{"formula": "AcNbO4", "sg": "I41/a", "xc": "DFT (r2SCAN)", "optical dielectric constant": 4.02, "lowest Γ-point optical vibrational wavenumber [cm⁻¹]": 80, "maximum zone-center phonon frequency with LO-TO splitting [cm⁻¹]": 822}
{"formula": "NaBP2O7", "sg": "Aem2", "xc": "r2SCAN+rVV10", "formation energy from the elements [eV per atom]": -2.43}
{"formula": "Lu3Pd3Bi2As", "sg": "P-62m", "xc": "a learned potential, at 300 K with vibrations, on a structure that the potential relaxed and DFT didn't", "V(300 K) from an ML potential including phonons [Å³/atom]": 21.15}
{"formula": "Li4ZnN2", "sg": "Immm", "xc": "optB86b-vdW", "ρ [g/cc]": 2.20}
{"formula": "BaAg2CuTe3", "sg": "C2/m", "xc": "DFT (r2SCAN)", "charge-current spin polarization Pj (majority spin positive) [%]": 0.0, "minimum plasma frequency over all directions [eV]": 0.25, "maximum directional plasma frequency ωp,max [eV]": 4.14, "resistivity–MFP product [10⁻¹⁶ Ω m²]": 58.2, "minimum ρλ over the transport axes [10⁻¹⁶ Ω m²]": 38.1, "Fermi velocity vF [10⁵ m/s]": 12.84}
{"formula": "CaInF3", "sg": "R-3c", "xc": "DFT (r2SCAN)", "magnetization M [Bohr magnetons per atom]": 0.00}
{"formula": "Ti2NbO2N3", "sg": "Cmcm", "xc": "PBEsol, of the electrons alone, at long wavelengths", "optical index n": 3.281, "refractive index anisotropy (Δn)": 0.946}
{"formula": "Bi2Si2Se3I2", "sg": "P-3m1", "xc": "r2SCAN+D4", "magnetization M [Bohr magnetons per atom]": 0.00}
{"formula": "Na2AgVSe4", "sg": "Pc", "xc": "hybrid DFT (HSE06)", "theoretical electronic band gap [eV]": 1.05}
{"formula": "CaZnBr4", "sg": "I41/a", "xc": "r2SCAN+rVV10", "E_hull (compound itself excluded from the hull) [meV per atom]": 33}
{"formula": "ThPt", "sg": "Cmcm", "xc": "DFT (PBEsol)", "room-temperature resistivity [micro-ohm cm]": 15.8}
{"formula": "CaHg2", "sg": "P6/mmm", "xc": "r2SCAN, from the Fermi surface", "average plasma frequency [eV]": 5.06}